Computed values

WSI [#216] by DFT-r2SCAN → theoretical minimum direct energy gap 1.40 eV, theoretical band gap with SOC 1.19 eV
Ba3Pt2As4 [C2/m] by r²SCAN+rVV10 → average QTAIM atomic volume of Ba 26.1 Å3, average QTAIM atomic volume of Pt 27.2 Å3, average QTAIM atomic volume of As 25.5 Å3
Ir2Cu3 [#166] by DFT-r2SCAN → free-carrier plasma frequency 6.34 eV, Fermi-surface rms average of vF 5.87 ×10⁵ m/s, ρ0λ product 7.82 ×10⁻¹⁶ Ω m², min. plasma freq. 5.69 eV, maximum plasma energy ħω_p 6.64 eV, product of resistivity and electron mean free path along the most favourable axis 6.93 ×10⁻¹⁶ Ω m²
Ra6Te5S [#12] by r²SCAN+rVV10 → average Bader charge of Ra 1.45 e, average Bader charge of Te -1.44 e, average Bader charge of S -1.52 e
Mg6Ga5Ge [Cmmm] by DFT-r2SCAN → unscreened free-electron (Drude) plasma energy 8.87 eV, minimum unscreened ħω_p over polarizations 8.20 eV, lowest bulk plasmon energy 13.45 eV, plasmonic FOM (−Re ε/Im ε) at 633 nm 1.8, solar absorptance of an opaque sample 17 %, visible light transmittance of a 10 nm film 24 %
Y2Rh2Pd [P4/mbm] by DFT-r2SCAN → yttrium 4d occupation number per atom 1.9, occupied Y 4d band center relative to the Fermi level -2.54 eV, rhodium 4d occupation number per atom 8.5, occupied Rh 4d band center relative to the Fermi level -2.30 eV, palladium 4d occupation number per atom 9.3, occupied Pd 4d band center relative to the Fermi level -2.63 eV
KLiBe2Cl6 [#148] by r²SCAN+rVV10 → me* 0.48 mₑ
La2SnAs [#63] by r²SCAN+rVV10 → shear modulus 35.2 GPa, E 89.3 GPa, Poisson ratio 0.27, mass density 6.35 g cm⁻³, K 64.8 GPa, universal elastic anisotropy index 0.97
SrCa2S3 [#71] by r²SCAN shifted to the HSE06 gap → threshold energy for direct absorption of 1 per micrometer 4.07 eV, theoretical energy difference ΔE (absorption onset minus band gap) 0.65 eV, threshold energy for direct absorption of 10 per micrometer 4.26 eV, direct optical absorption coefficient α at λ = 589 nm 0.00 per μm, ideal PCE at 0.5 μm absorber thickness (direct transitions only) 0.0 %
RbGa3Cl8 [#12] by r²SCAN+rVV10 → average QTAIM atomic volume of Rb 28.9 Å3, average QTAIM atomic volume of Ga 15.8 Å3, average QTAIM atomic volume of Cl 32.8 Å3
Ca4InGa [#15] by DFT-r2SCAN → magnetization 0.036 T, spin polarization P at the Fermi energy -54 %
LiBr7 [#2] by r²SCAN+rVV10 → atomic volume 30 Å³ per atom